Calculated properties

With rev-vdW-DF2, we obtain for atomic F on the Ni/Si-terminated NiSi(010) surface (axes b < a < c, 1.7 F atoms/nm², most stable site) (remark: this method missed its lab check on pure metals) a binding energy of F with respect to gaseous HF less half a H2 molecule, negative if exothermic of -1.57 eV.
Calculations on one H2 molecule on free-standing graphene with a 16-atom hole (four rings, fused as in pyrene) whose 10 rim atoms are replaced by O with HSE06-D3(BJ) on r2SCAN+rVV10 geometries (remark: r2SCAN+rVV10 missed its lab check on the few such cases measured) yield a ΔE_ads in the physisorption well (negative when bound) of -0.049 eV.